Q: What does r²SCAN give for the recoil ejection of C from the surface of (0001) surface of graphite (out-of-plane outward kick to the highest-lying C, surface bonds 3 C-C, 1.30 nm² cell, T 0 K)?
A: The mean C-C anchoring bond length, pre-kick is 1.42 angstrom, the net Bader charge of the kicked carbon atom prior to recoil is 0.05 e and the average net atomic charge (Bader) per C atom bonded to it before the recoil is applied is -0.05 e.